DFT results

compound, case, functional, remark, ΔH of reaction at 298 K [kJ/mol]
the gas-phase protolysis Sc(NH2)2Br + NH3 → Sc(NH2)3 + HBr, -, PBE0-D3(BJ)//ωB97X-D3(BJ), the same calculation in ωB97M-V missed its lab check on transition metals' reaction enthalpies, 128.6
gas-phase silylation Sc(acac)3 + SiH4 → Sc(SiH3)(acac)2 + Hacac, "Hacac: acetylacetone (enol), acac: acetylacetonate", PW6B95-D3(BJ)//ωB97X-D3(BJ), not checked against measurements, 238.7
gas-phase protolysis Ni(EtCp)2 + CH3OH → Ni(CH3O)(EtCp) + EtCpH, EtCpH: 1-ethylcyclopentadiene, PW6B95-D3(BJ)//ωB97X-D3(BJ), the same calculation in ωB97M-V missed its lab check on transition metals' reaction enthalpies, 99.3